## ordered Mg<sub>0.125</sub>Zn<sub>0.875</sub>Se (F-43m, No. 216), Sb substituting for Zn (Sb<sub>Zn</sub>), an ordered alloy, on the 4b site with 4 Se neighbours at a mean 2.47 Å
HSE06 results
emission width at 300 K (hole capture at charge 0): 0.42 eV